Simulation summary

Q: What does r²SCAN give for the (111) Y6Mg3O2N2Se6F2 surface [P-1]?
A: The r2SCAN molecular adsorption energy of H2 is -0.14 eV.

Task: estimate the r²SCAN result for the (100) surface of YIrO5 [C2/c].
Answer: r2SCAN molecular adsorption energy of H2 -0.15 eV

Q: What does r²SCAN give for the (210) surface of La2Zr2O7 [Fd-3m]?
A: The r2SCAN molecular adsorption energy of H2 is -0.23 eV.

Q: What does r²SCAN give for the (110) tetragonal AgInS2 surface?
A: The r2SCAN molecular adsorption energy of H2 is -0.07 eV.